Computed values

According to r²SCAN, LaNi2Sn [Pnma] has an orbital-resolved DOS at E_F for La 5d (eV⁻¹ per La atom) of 0.44, an orbital-resolved DOS at E_F for La 4f (eV⁻¹ per La atom) of 0.039, an orbital-resolved DOS at E_F for Ni 3d (eV⁻¹ per Ni atom) of 0.31, an orbital-resolved DOS at E_F for Sn 5s (eV⁻¹ per Sn atom) of 0.011 and an orbital-resolved DOS at E_F for Sn 5p (eV⁻¹ per Sn atom) of 0.23.
At the r²SCAN level, Mg2Co [Fddd, no. 70] shows an orbital-resolved DOS at E_F for Co 3d (eV⁻¹ per Co atom) of 0.32.
At the r²SCAN+rVV10 level, Tb10B2Br15 [P-1, no. 2] shows an orbital-resolved DOS at E_F for Tb 5d (eV⁻¹ per Tb atom) of 0.73, an orbital-resolved DOS at E_F for B 2p (eV⁻¹ per B atom) of 0.022 and an orbital-resolved DOS at E_F for Br 4p (eV⁻¹ per Br atom) of 0.029.
At the r²SCAN+rVV10 level, Ag3Bi2GeTe6 [C2/m, no. 12] shows an orbital-resolved DOS at E_F for Ag 4d (eV⁻¹ per Ag atom) of 0.090, an orbital-resolved DOS at E_F for Bi 6s (eV⁻¹ per Bi atom) of 0.063, an orbital-resolved DOS at E_F for Bi 6p (eV⁻¹ per Bi atom) of 0.060, an orbital-resolved DOS at E_F for Ge 4s (eV⁻¹ per Ge atom) of 0.22, an orbital-resolved DOS at E_F for Ge 4p (eV⁻¹ per Ge atom) of 0.053 and an orbital-resolved DOS at E_F for Te 5s (eV⁻¹ per Te atom) of 0.007.
At the r²SCAN level, Ti3GaC [P4/mbm, no. 127] shows an orbital-resolved DOS at E_F for Ti 3d (eV⁻¹ per Ti atom) of 0.83, an orbital-resolved DOS at E_F for Ga 4s (eV⁻¹ per Ga atom) of 0.004, an orbital-resolved DOS at E_F for Ga 4p (eV⁻¹ per Ga atom) of 0.041 and an orbital-resolved DOS at E_F for C 2p (eV⁻¹ per C atom) of 0.038.
At the r²SCAN level, CaAuSi [C2/m, no. 12] shows an orbital-resolved DOS at E_F for Ca 3d (eV⁻¹ per Ca atom) of 0.30, an orbital-resolved DOS at E_F for Au 5d (eV⁻¹ per Au atom) of 0.081 and an orbital-resolved DOS at E_F for Si 3p (eV⁻¹ per Si atom) of 0.43.
According to r²SCAN, ordered In0.875Al0.125 [Fm-3m, no. 225] has an orbital-resolved DOS at E_F for In 5s (eV⁻¹ per In atom) of 0.15, an orbital-resolved DOS at E_F for In 5p (eV⁻¹ per In atom) of 0.32 and an orbital-resolved DOS at E_F for Al 3p (eV⁻¹ per Al atom) of 0.36.
At the r²SCAN level, Sr2PdCu2 [C2/c] shows an orbital-resolved DOS at E_F for Sr 4d (eV⁻¹ per Sr atom) of 0.53, an orbital-resolved DOS at E_F for Pd 4d (eV⁻¹ per Pd atom) of 0.20 and an orbital-resolved DOS at E_F for Cu 3d (eV⁻¹ per Cu atom) of 0.085.
At the r²SCAN level, Y2Pt2Ga [Immm, no. 71] shows an orbital-resolved DOS at E_F for Y 4d (eV⁻¹ per Y atom) of 0.60, an orbital-resolved DOS at E_F for Pt 5d (eV⁻¹ per Pt atom) of 0.18, an orbital-resolved DOS at E_F for Ga 4s (eV⁻¹ per Ga atom) of 0.032 and an orbital-resolved DOS at E_F for Ga 4p (eV⁻¹ per Ga atom) of 0.60.
At the r²SCAN level, La3Co4Ga2 [C2/m, no. 12] shows an orbital-resolved DOS at E_F for La 5d (eV⁻¹ per La atom) of 0.63, an orbital-resolved DOS at E_F for La 4f (eV⁻¹ per La atom) of 0.065, an orbital-resolved DOS at E_F for Co 3d (eV⁻¹ per Co atom) of 0.59, an orbital-resolved DOS at E_F for Ga 4s (eV⁻¹ per Ga atom) of 0.022 and an orbital-resolved DOS at E_F for Ga 4p (eV⁻¹ per Ga atom) of 0.32.
At the r²SCAN level, Hf3RhPd2Al3 [P-62m, no. 189] shows an orbital-resolved DOS at E_F for Hf 5d (eV⁻¹ per Hf atom) of 0.92, an orbital-resolved DOS at E_F for Rh 4d (eV⁻¹ per Rh atom) of 0.36, an orbital-resolved DOS at E_F for Pd 4d (eV⁻¹ per Pd atom) of 0.21 and an orbital-resolved DOS at E_F for Al 3p (eV⁻¹ per Al atom) of 0.50.
According to r²SCAN, Ba2SrRuO6 [Fm-3m, no. 225] has an orbital-resolved DOS at E_F for Ba 5d (eV⁻¹ per Ba atom) of 0.14, an orbital-resolved DOS at E_F for Sr 4d (eV⁻¹ per Sr atom) of 0.064, an orbital-resolved DOS at E_F for Ru 4d (eV⁻¹ per Ru atom) of 2.50 and an orbital-resolved DOS at E_F for O 2p (eV⁻¹ per O atom) of 0.56.
According to r²SCAN, MgPd3Zn2 [P4/mmm, no. 123] has an orbital-resolved DOS at E_F for Pd 4d (eV⁻¹ per Pd atom) of 0.10 and an orbital-resolved DOS at E_F for Zn 3d (eV⁻¹ per Zn atom) of 0.006.
At the r²SCAN level, ordered Hf0.75Ti0.25 [Imm2, no. 44] shows an orbital-resolved DOS at E_F for Hf 5d (eV⁻¹ per Hf atom) of 0.55 and an orbital-resolved DOS at E_F for Ti 3d (eV⁻¹ per Ti atom) of 0.91.
According to r²SCAN, TbMn4Al8 [I4/mmm] has an orbital-resolved DOS at E_F for Tb 5d (eV⁻¹ per Tb atom) of 0.29, an orbital-resolved DOS at E_F for Mn 3d (eV⁻¹ per Mn atom) of 0.52 and an orbital-resolved DOS at E_F for Al 3p (eV⁻¹ per Al atom) of 0.12.
According to r²SCAN, YPd4In3 [P4/mmm, no. 123] has an orbital-resolved DOS at E_F for Y 4d (eV⁻¹ per Y atom) of 0.61, an orbital-resolved DOS at E_F for Pd 4d (eV⁻¹ per Pd atom) of 0.22, an orbital-resolved DOS at E_F for In 5s (eV⁻¹ per In atom) of 0.084 and an orbital-resolved DOS at E_F for In 5p (eV⁻¹ per In atom) of 0.39.
At the r²SCAN level, CaMgCu2Ge2 [P-3m1, no. 164] shows an orbital-resolved DOS at E_F for Ca 3d (eV⁻¹ per Ca atom) of 0.38, an orbital-resolved DOS at E_F for Cu 3d (eV⁻¹ per Cu atom) of 0.13, an orbital-resolved DOS at E_F for Ge 4s (eV⁻¹ per Ge atom) of 0.018 and an orbital-resolved DOS at E_F for Ge 4p (eV⁻¹ per Ge atom) of 0.56.
According to r²SCAN, CaY4Rh5 [P4/mmm] has an orbital-resolved DOS at E_F for Ca 3d (eV⁻¹ per Ca atom) of 0.18, an orbital-resolved DOS at E_F for Y 4d (eV⁻¹ per Y atom) of 0.29 and an orbital-resolved DOS at E_F for Rh 4d (eV⁻¹ per Rh atom) of 0.31.
At the r²SCAN level, TbPt2In [P63/mmc, no. 194] shows an orbital-resolved DOS at E_F for Tb 5d (eV⁻¹ per Tb atom) of 0.56, an orbital-resolved DOS at E_F for Pt 5d (eV⁻¹ per Pt atom) of 0.21, an orbital-resolved DOS at E_F for In 5s (eV⁻¹ per In atom) of 0.048 and an orbital-resolved DOS at E_F for In 5p (eV⁻¹ per In atom) of 0.70.
According to r²SCAN, Mg2PdAu8 [C2/m, no. 12] has an orbital-resolved DOS at E_F for Pd 4d (eV⁻¹ per Pd atom) of 0.20 and an orbital-resolved DOS at E_F for Au 5d (eV⁻¹ per Au atom) of 0.068.
At the r²SCAN level, CaPd2Ga3 [P6/mmm] shows an orbital-resolved DOS at E_F for Ca 3d (eV⁻¹ per Ca atom) of 0.47, an orbital-resolved DOS at E_F for Pd 4d (eV⁻¹ per Pd atom) of 0.28, an orbital-resolved DOS at E_F for Ga 4s (eV⁻¹ per Ga atom) of 0.054 and an orbital-resolved DOS at E_F for Ga 4p (eV⁻¹ per Ga atom) of 0.49.
According to r²SCAN, La2Au3Si3 [Pmmn, no. 59] has an orbital-resolved DOS at E_F for La 5d (eV⁻¹ per La atom) of 0.72, an orbital-resolved DOS at E_F for La 4f (eV⁻¹ per La atom) of 0.074, an orbital-resolved DOS at E_F for Au 5d (eV⁻¹ per Au atom) of 0.086 and an orbital-resolved DOS at E_F for Si 3p (eV⁻¹ per Si atom) of 0.25.
At the r²SCAN level, MoFeSi [Pnma] shows an orbital-resolved DOS at E_F for Mo 4d (eV⁻¹ per Mo atom) of 0.75, an orbital-resolved DOS at E_F for Fe 3d (eV⁻¹ per Fe atom) of 0.64 and an orbital-resolved DOS at E_F for Si 3p (eV⁻¹ per Si atom) of 0.090.
According to r²SCAN+rVV10, ZnGaSnSb3 [Imm2, no. 44] has an orbital-resolved DOS at E_F for Sb 5p (eV⁻¹ per Sb atom) of 0.005.